Formula, System, Method, Remark, Total energy referenced to the bulk rutile structure (space group P42/mnm) [meV per cation], "E_bulk(parent crystal) − E_bulk(rutile, P42/mnm) [meV per cation]"
unsupported (001) thin film of I41/amd anatase TiO₂ with a thickness of 2 metal-atom layers, clean surface, one-shot HSE06 on r2SCAN+rVV10 orbitals and geometries, not checked against measurements; these methods wrongly put other TiO2 phases below rutile, 833.6, -90.5